Simulation summary

compound  case  theory  result
reactant complex of the gas-phase ligand exchange MoHCp(CO)3 + AlCl3 → MoHCl(CO)3 + AlCpCl2  multiplicity = 1  ωB97X-D3(BJ)  r_Mo–C (bond cleaved in the reaction) 2.28 Å; Mayer bond order of the Mo–C bond broken in the reaction 2.27; r_Al–Cl (bond cleaved in the reaction) 2.11 Å; Mayer bond order of the Al–Cl bond broken in the reaction 1.10; r_Mo–Cl (bond formed during the reaction) 3.96 Å; bond order (Mayer) of the Mo–Cl bond formed on going from reactants to products 0.02
the gas-phase silylation MoCp2Cl2 + SiH4 → Mo(SiH3)CpCl2 + CpH  -  ωB97X-D3(BJ)  Mo–C interatomic distance for the bond that reacts in the first reactant 2.22 Å; BO_Mayer(Mo–C) of the reacting bond in reactant 1 2.61; Hirshfeld charge q_Mo in reactant 1 0.50 e; internuclear distance of the reacting H–Si bond in the second reactant 1.48 Å; BO_Mayer(H–Si) of the reacting bond in reactant 2 0.96